Computed values

Formula, Symmetry, System, Functional, Remark, Substitution energy [eV]
GaAl4PSb4, R3m, "Ge substituting for Al (site 2 of 4), 1 in 16", MACE-MPA-0 (machine-learned potential), -, 0.94
ordered In₀.₇₅Ga₀.₂₅P, Amm2, "substitutional Sn on the In site (Sn(In)) (site 2 of 2), site fraction 1/12", r2SCAN meta-GGA, doubtful: it includes the strain energy of another functional's geometry, 1.32
gray antimony (Sb), -, "substitutional Ge impurity (Ge(Sb)), site fraction 1/32", DFT-LDA, doubtful: it includes the strain energy of another functional's geometry, 0.19
cobalt nickel silicide (CoNi₃Si₈), Cmmm, "substitutional Ag on the Ni site (Ag(Ni)) (site 1 of 2), site fraction 1/6", DFT (PBE), -, 3.40
CuPt-ordered Ga₀.₅Al₀.₅As, R3m, "substitutional Sn on the As site (Sn(As)) (next to 1 Al and 3 Ga), site fraction 1/14", r2SCAN meta-GGA, doubtful: it includes the strain energy of another functional's geometry, 2.20
Rb3CuO2, P21/c, "Cs substituting for Rb (site 2 of 3), 1 in 12", MACE-MPA-0 (machine-learned potential), -, 0.04
ordered In₀.₂₅Ga₀.₅Al₀.₂₅As, R3m, "substitutional Zn on the Ga site (Zn(Ga)) (site 1 of 4), site fraction 1/12", PET-OMat-S+D3(BJ) (machine-learned potential), -, 0.56
ordered Ge₀.₂₅Si₀.₇₅, P3m1, "substitutional P on the Si site (P(Si)) (site 8 of 9), site fraction 1/27", SevenNet-l3i5 (machine-learned potential), -, 0.17
Hf3ZrS5Se3, Cm, "Sc substituting for Hf (next to 4 S and 2 Se), 1 in 6", PET-OMat-S+D3(BJ) (machine-learned potential), -, 0.30
Co-Al compound CoAl₃, P4/mmm, "substitutional Zn on the Co site (Zn(Co)), site fraction 1/8", r2SCAN+rVV10, -, 1.34
γ-InSe, R3m, "Si substituting for In (site 1 of 2), 1 in 14", r2SCAN+rVV10, -, 2.09
ordered Mg₀.₅Zn₀.₅O, P3m1, "substitutional Y on the Mg site (Y(Mg)), biaxial ε∥ = -1.5% on (0001), doping level 1/9", DFT-LDA, doubtful: it includes the strain energy of another functional's geometry, -0.28
TiNbCuAl5, P4/mmm, "Ta substituting for Nb, 1 in 4", optB88-vdW, doubtful: it includes the strain energy of another functional's geometry, 0.32
zirconium zinc phosphide (ZrZnP), P31m, "substitutional As on the P site (As(P)) (next to 3 Zn and 6 Zr), site fraction 1/9", SevenNet-l3i5 (machine-learned potential), -, 0.40
ruthenium iridium oxide (RuIrO₄), Cmmm, "substitutional Nb on the Ir site (Nb(Ir)), site fraction 1/4", DFT (PBEsol), -, -5.15
Au-Ga-Al compound AuGaAl, I-4m2, "substitutional Si on the Ga site (Si(Ga)), biaxial ε∥ = +4.5% on (001), doping level 1/8", DFT-LDA, doubtful: it includes the strain energy of another functional's geometry, 0.39
GeSb₂Se₂Te₂, R3m, "substitutional Al on the Ge site (Al(Ge)), site fraction 1/4", DFT-LDA, doubtful: it includes the strain energy of another functional's geometry, -0.37
1T-HfS₂, P-3m1, "substitutional Cl on the S site (Cl(S)), site fraction 1/18", PET-OMat-S+D3(BJ) (machine-learned potential), -, -0.52
Al2SeS, R3m, "Pb substituting for Al (next to 1 Al and 3 Se), 1 in 14", PBE+D3(BJ), -, 2.16
PtSSe, P-3m1, "substitutional P on the S site (P(S)), site fraction 1/8", MACE-MPA-0 (machine-learned potential), doubtful: it includes the strain energy of another functional's geometry, 0.36
VMo3Te8, Pm, "P substituting for Te (site 4 of 8), 1 in 16", PET-OMAD-S (machine-learned potential), doubtful: it includes the strain energy of another functional's geometry, 0.33
α-Si₃N₄, -, "substitutional C on the N site (C(N)) (site 2 of 4), site fraction 1/16", MACE-MPA-0+D3(BJ) (machine-learned potential), -, 3.00
ordered In₀.₇₅Ga₀.₂₅N, P-43m, "substitutional Pb on the In site (Pb(In)), site fraction 1/12", optB88-vdW, doubtful: it includes the strain energy of another functional's geometry, 1.79
MoSSe, P-6m2, "substitutional vanadium on the Mo site (next to 6 S), site fraction 1/8", r2SCAN+D3(BJ), -, -0.11